Computed values

Formula; Symmetry; Case; Method; Remark; Result
ordered NbAs0.5P0.5; Pc; -; DFT (PBEsol); -; "modulus of rigidity (Hill average) 107.7 GPa; isotropic Young's modulus in the Voigt–Reuss–Hill (VRH) scheme 271.7 GPa; highest Γ-point phonon frequency of the simulation cell 375.4 1/cm; ΔH_mix relative to NbAs (I41md) and NbP (I41md) 17.64 meV per atom; Hill-averaged Poisson ratio 0.262; polycrystalline longitudinal sound velocity 6.710 km/s"
ordered In0.5Ga0.5Te; I4/mcm; -1% strain applied along the [100] axis; DFT (PBEsol); -; "lattice constant c 6.691 Å; calculated density 6.439 g cm⁻³; nearest-neighbor distance averaged over all atoms 2.828 Å; minimum first-shell distance around Ga 2.655 Å; longest Ga–neighbour distance in the first coordination sphere 2.655 Å; average transverse strain 0.239 %"
Zn4STe3; R3m; -; GW (G₀W₀@HSE06); -; theoretical lowest direct bandgap 1.809 eV
Ru4CoAl5; P4/mmm; -; PET-OMat-S (machine-learned potential); -; cell volume per atom 13.2 Å^3/atom
CaNi4O8; R-3m; biaxially strained by +1.5% in the (0001) plane; DFT-LDA; -; "DOS near E_F (about ±0.4 eV) 0.535 states/eV per atom; spin polarization ratio near the Fermi energy 19.92 %; maximum local spin moment 1.374 Bohr magnetons"
KLuO2; R3m; -; PET-OMat-S (machine-learned potential); -; "modulus of rigidity (Hill average) 39.51 GPa; isotropic Young's modulus in the Voigt–Reuss–Hill (VRH) scheme 102.4 GPa; elastic tensor component C11 204.6 GPa; elastic tensor component C12 54.26 GPa; elastic tensor component C13 19.46 GPa; elastic tensor component C33 165.8 GPa"
Co2CuAl; Fm-3m; -; DFT (PBEsol); without LO-TO splitting; maximum zone-center phonon frequency (no LO-TO splitting) 348 1/cm
Ge2ScSbSe5; R3m; -; r2SCAN+rVV10; -; "modulus of rigidity (Hill average) 17.05 GPa; isotropic Young's modulus in the Voigt–Reuss–Hill (VRH) scheme 43.48 GPa; elastic tensor component C11 82.38 GPa; elastic tensor component C12 32.20 GPa; elastic tensor component C13 19.10 GPa; elastic tensor component C33 29.42 GPa"
Ca2Cl3F; Pmn2_1; -; DFT (PBEsol); -; cell volume per atom 20.7 Å^3/atom
BeCdSeTe; I2_12_12_1; -; PET-OMAD-S (machine-learned potential); -; formation enthalpy -0.49 eV/atom
GaBNAs; P-6m2; -; PBEsol+D3(BJ); doubtful: it relaxed to a cell whose proportions differ from the given one's by over 8%; cell volume per atom 15.0 Å^3/atom
HfPtPdCu; I-4m2; biaxially strained by +2.4% in the (001) plane; DFT (r2SCAN); without LO-TO splitting; maximum zone-center phonon frequency (no LO-TO splitting) 169 1/cm